We ran MS-B86bl on K3V5O14 (P31m, trigonal) and found that its theoretical widest gap in the density of states around E_F is 2.413 eV and its theoretical energy separation between the highest filled and lowest empty states is 2.413 eV.
We ran DFT-r2SCAN on Ti2AgCu3(11-20) (P3m1, trigonal) (5.4 Å film) and found that its E_surf is 1.47 J m-2.